With r2SCAN+rVV10, we obtain for the etch step (*N)2(*NH)SnF + HCl(g) → (*N)2SnClF···*NH2 (HCl adding across the Sn-N back bond (to *NH); Sn in place of the reacting Si atom) on β-Si3N4(0001) with 6.0 NH2 and 6.0 NH per nm² (1.50 nm² cell) (remark: charges from the smooth valence density) a total Bader charge of the atoms that came from the gas (after the step, with any gaseous product gone) of -0.14 e.